DFT results

According to r2SCAN molecular dynamics, the recoil ejection of Cl from the surface of rearranged form of amorphous SiO2 with free OH, then modified (added HCl: 0.7 per nm²) (kick along the outward normal to the Cl atom, which has 1 Cl-Si bond to the surface and lies 0.33 Å below the highest atom, 1.45 nm² cell at 0 K, one trajectory after a recoil of 6.906 eV) (remark: a learned potential made the glass) has an out-of-plane kinetic energy of the chlorine atom at 104.74 fs of 0.69 eV.